Calculated properties

According to LAK on r²SCAN geometries, an In atom (neighbours O at 2.08, 2.16, 2.21, 2.25, 2.25 and 2.35 Å; nearest metal Ga at 3.09 Å; 4.0 Å from the defect) at an O vacancy with one H 2.1 Å away (charge 0; as H on metal; the missing O was bonded to 2 In and 1 Zn; the metals nearest to the vacant site are In at 2.1 Å, In at 2.1 Å, Zn at 2.4 Å, Zn at 3.6 Å and Zn at 3.6 Å) in amorphous InGaZnO4 with a low mass density of 5.53 g cm⁻³ (remark: not checked against measurements; a learned potential made the glass; the structure isn't a minimum in HSE06; it may ionize in a larger cell; the isotropic part lacks core polarization; this form is never the stable one in HSE06) has an A_iso(¹¹⁵In) of 52.7 MHz, a smallest-magnitude principal value of the ¹¹⁵In hyperfine tensor of 52.5 MHz, an intermediate-magnitude principal value of the ¹¹⁵In hyperfine tensor of 52.7 MHz and a ¹¹⁵In hyperfine coupling tensor principal component (largest in magnitude) of 53.0 MHz.